Q: What does HSE06 hybrid DFT give for the complex formed by carbon replacing nitrogen and calcium replacing aluminum in wurtzite AlN (charge -1, spin 1/2, about C3v symmetry, nucleus: Al with 4 N at 1.90 to 1.93 Å, 2.67 Å from the atom with the most spin) (remark: the isotropic part lacks core polarization)?
A: The principal ²⁷Al hyperfine coupling of smallest magnitude is -10.4 MHz, the intermediate-magnitude principal component of A(²⁷Al) is -13.5 MHz and the principal ²⁷Al hyperfine coupling of largest magnitude is -13.5 MHz.

Task: estimate the r²SCAN with semicore states result for a Zn atom (bonded to 5 O at 1.97 to 2.41 Å) in amorphous In-Ga-Zn-O (In:Ga:Zn = 1:1:4) (pristine, quenched model 6) (remark: such values missed their lab check; a learned potential made the glass).
Answer: ⁶⁷Zn NMR quadrupolar coupling parameter C_Q 17.4 MHz

Q: What does rev-vdW-DF2 give for the band of the Si-O stretch of OH bonded to Al and Si (one mode per cell) at the reacting site after the step O-SiMe3* + AlMe2(OiPr) → O-AlMe(OiPr)* + SiMe4 (earlier: SiMe3(NMe2) binds at O-H and loses NMe2 as HNMe2) on α-cristobalite SiO2(101) with 4.9 single silanols per nm² (1.6 nm² cell) (remark: such values missed their lab check in r2SCAN+rVV10; the product may have lower forms; less sure, as it couples to atoms that were held)?
A: The harm. freq. is 789 cm⁻¹.

Q: What does r2SCAN meta-GGA give for an O atom (bonded to 1 In and 4 Zn; to 1 In and 3 Zn without the defect; 3.31 Å from the defect) at an O vacancy (charge 0; the missing O was bonded to 5 Zn; nearest metals Zn at 1.7 Å, Zn at 1.8 Å, Zn at 2.0 Å, Zn at 2.1 Å and Zn at 2.5 Å) in amorphous indium-zinc oxide (1:2 In:Zn) (remark: such values missed their lab check; a learned potential made the glass; it may ionize in a larger cell)?
A: The ¹⁷O C_Q is 1.64 MHz and the electric field gradient asymmetry parameter is 0.86.

Q: What does PBEsol ΔSCF on r²SCAN+rVV10 geometries give for an N atom (bonded to 2 C and Sn, and to Hf of the surface; one of 2 alike) of intact adsorbed Sn(NMe2)4 on fluorinated monoclinic HfO2(-111), with 18.3 F per nm² (coverage 0.76 per nm²) (remark: its lab check passed, but had no case like this; the surface is metastable, as it has a lower form; a bond of the surface opens)?
A: The EB(N 1s) (adsorbate-free surface E_vac = 0, calibrated to one experimental line) is 406.10 eV.

Task: estimate the HSE06 hybrid DFT result for Ru on Ti's site in tetragonal SrTiO3 in I4/mcm (charge 0, spin 1, about C1 symmetry, nucleus: O with 1 Ti at 1.92 Å, 1 Ru at 1.99 Å and 2 Sr at 2.66 Å, 1.99 Å from the atom with the most spin) (remark: some of the distortion may be the host's own).
Answer: ¹⁷O principal hyperfine coupling constant (smallest in magnitude) 2.56 MHz, ¹⁷O HFC principal value Aii (second largest in magnitude) 4.12 MHz, largest-magnitude principal value of the ¹⁷O hyperfine tensor -7.02 MHz and core-polarisation term of the isotropic ¹⁷O HFCC 1.88 MHz

Task: estimate the rev-vdW-DF2 result for the AbbA AcB structure of the antiparallel (AP) bilayer with MgBr2 above GaSe (stacking sequence read from the bottom up, capital letters denote anions, lattice-matched by strain) (remark: not checked against measurements; sensitive to the choice of valence shells).
Answer: energy difference from the AbbA BaC stacking order 54.61 meV per unit cell and spacing of the atomic planes bounding the van der Waals gap 3.862 Å

Task: estimate the PBEsol ΔSCF on r²SCAN+rVV10 geometries result for an F atom (bonded to Mo; F-Mo 1.82 Å; one of 2 alike) of intact adsorbed MoF6 on bare, unpassivated (10-10) GaN (θ = 1.01 nm⁻²) (remark: not checked against measurements; less sure, as electrons probably drifted into a level that the hole pulls down).
Answer: F 1s binding energy shift relative to F bonded to Mo in gas-phase MoF6 -3.14 eV

Q: What does r²SCAN+rVV10 give for antipolar orthorhombic HfO2 (Pbca) with 3.12% N substitution on the anion sublattice and 1.56% compensating vacancies on the O sublattice (Hf32O61N2 cell, energetically most favorable orientation of this phase when held to the polar phase's (111) plane at +2% equibiaxial strain)?
A: The effective coordination number (ECN) of Hf is 6.7, the average bond distance of Hf to its bonded neighbors is 2.147 Å, the effective coordination number (ECN) of O is 3.4, the average bond distance of O to its bonded neighbors is 2.147 Å, the effective coordination number (ECN) of N is 3.8 and the average bond distance of N to its bonded neighbors is 2.124 Å.

Task: estimate the HSE06 hybrid DFT result for tellurium replacing oxygen in cubic In2O3 (charge +1, spin 1/2, about C1 symmetry, nucleus: In with 6 O at 2.16 to 2.21 Å, 5.2 Å from the atom with the most spin) (remark: this charge is never the stable one).
Answer: e²Qq/h of ¹¹⁵In 150 MHz, asymmetry parameter η 0.21, spin-up minus spin-down electron count in the atom's Voronoi cell 0.003 electrons, s contribution to the site's PAW-sphere spin magnetisation 0.002 electrons, PAW-sphere p spin population of the atom 0.001 electrons and Nd↑ − Nd↓ in the atom's PAW sphere 0.001 electrons

Task: estimate the r2SCAN meta-GGA result for scandium replacing boron in zincblende BP.
Answer: shortest Sc–P separation, defect charge +2 2.30 Å, displacement of Sc from the lattice site in charge state +2 0.79 Å, shortest Sc–P separation, defect charge +1 2.32 Å, displacement of Sc from the lattice site in charge state +1 0.74 Å, shortest Sc–P separation, defect charge 0 2.26 Å and displacement of Sc from the lattice site in charge state 0 0.93 Å

Q: What does TASK give for a C dangling bond (backed by three Si, a C adatom over a second-layer C) with added Cl near the interface of SiO2 on the polar faces of 4H-SiC (0.4 Å into the amorphous SiO2 from interface 1, the Si face, (0001), of 4H-SiC against SiO2) (remark: one site in one model; a lower structure may be missing; the passivant also bonds to other atoms; the defect moves or rebonds away from this site; the same calculation in HSE06 missed its lab check)?
A: The (+2/0) charge transition level above the VBM of 4H-SiC is 0.63 eV.